Computed values

- MnCuPt8 (P4/m): mBEEF (remark: not the ground state; doubtful: it includes the strain energy of another functional's geometry) energy of formation -0.21 eV per atom
- tetragonal Na2YGaS4 (No. 82): DFT (r2SCAN) energy of formation -1.49 eV per atom
- hexagonal TiNb2N3 (No. 194): hybrid DFT (HSE06) (remark: doubtful: it includes the strain energy of another functional's geometry) energy of formation -1.42 eV per atom
- tetragonal Rb2AsI5 (No. 107): DFT-LDA energy of formation -1.19 eV per atom
- orthorhombic V2TaMoSi4 (No. 25): hybrid DFT (HSE06) energy of formation -0.32 eV per atom
- HgBe3S3Se (R3m): DFT (r2SCAN) energy of formation -0.83 eV per atom
- tetragonal TiRh2NiB (No. 123): DFT (r2SCAN) energy of formation -0.44 eV per atom
- tetragonal Sc2TiNbGe2 (No. 115): MACE-MPA-0 (machine-learned potential) energy of formation -0.70 eV per atom
- LaCd (Cmcm): hybrid DFT (HSE06) energy of formation -0.33 eV per atom
- monoclinic AgCuGa2Se2Te2 (No. 5): BEEF-vdW energy of formation -0.35 eV per atom
- rhombohedral discandium carbide (No. 166): MACE-MPA-0 (machine-learned potential) energy of formation -0.50 eV per atom
- monoclinic Y2Sc3N5 (No. 12): r2SCAN+rVV10 (remark: doubtful: it includes the strain energy of another functional's geometry) energy of formation -2.16 eV per atom
- hexagonal RuSi2Al6 (No. 189): PET-OMat-S (machine-learned potential) energy of formation -0.17 eV per atom
- Na2TlInBr4 (P2/m): LAK (remark: doubtful: it includes the strain energy of another functional's geometry) energy of formation -1.51 eV per atom
- monoclinic InGaB3Sb5 (No. 8): DFT (PBEsol) energy of formation 0.33 eV per atom
- Fr2Na3Br4Cl (C2/m): DFT (PBEsol) energy of formation -1.74 eV per atom
- orthorhombic LaIn (No. 63): DFT (r2SCAN) energy of formation -0.64 eV per atom
- monoclinic PbSnSTe (No. 12): SevenNet-l3i5 (machine-learned potential) energy of formation -0.40 eV per atom
- hexagonal ordered Hf2Se0.5S0.5 (No. 187): SOGGA energy of formation -1.00 eV per atom
- Zr6CN5 (P-31m): PET-MAD-S 1.6 (machine-learned potential) energy of formation -1.80 eV per atom
- YIn3O6 (R3): SevenNet-0 (machine-learned potential) energy of formation -2.08 eV per atom
- hexagonal HfZrMoN3 (No. 186): DFT (r2SCAN) energy of formation -1.26 eV per atom
- Sc2InAl3N6 (P-3m1): AM05 (remark: doubtful: it includes the strain energy of another functional's geometry) energy of formation -1.14 eV per atom
- hexagonal SrCdSi (No. 194): optB86b-vdW energy of formation -0.40 eV per atom
- tetragonal Mg2CdZnS4 (No. 115): DFT-LDA energy of formation -1.10 eV per atom
- Lu4S4TeSe (C2/m): WC energy of formation -1.97 eV per atom
- tetragonal BeAu2 (No. 139): DFT (PBEsol) energy of formation -0.18 eV per atom
- tetragonal BeHg4Te5 (No. 82): DFT (r2SCAN) energy of formation -0.24 eV per atom
- monoclinic Y4HfZr3Sb4 (No. 12): DFT (PBEsol) energy of formation -0.87 eV per atom
- LuNbS2O2 (C2): SevenNet-l3i5+D3(BJ) (machine-learned potential) energy of formation -2.16 eV per atom
- K2NaInI4 (P2/m): DFT-LDA energy of formation -1.47 eV per atom
- orthorhombic BaYAgS2Se (No. 63): AM05 (remark: doubtful: it includes the strain energy of another functional's geometry) energy of formation -1.67 eV per atom